With optB86b-vdW on r2SCAN geometries, we obtain for W in solid solution in platinum dialuminide (Fm-3m) (chemical-potential range limited by precipitation of the pure elements or by vacancies forming spontaneously, without other compounds as competing phases) (remark: the same calculation in r2SCAN missed its lab check) an activation energy for Al-vacancy-mediated diffusion at equilibrium under Pt-rich conditions, referenced to the most stable site of 2.55 eV and an equilibrium activation energy for diffusion by the Al vacancy mechanism, relative to its most stable site (Al-rich limit) of 4.43 eV.